We ran r2SCAN+rVV10 on wurtzite ZnSe (P63mc) and found that its E_form is -0.82 eV per atom. As measured, ZnSe (F-43m) has a formation enthalpy of -163 kJ/mol (298 K). We ran r2SCAN+rVV10 on a (11̄0)-oriented surface of Mg1 Na6 O24 P4 Si2 Ti3 (P1) and found that its specific surface energy is 0.97 J/m^2.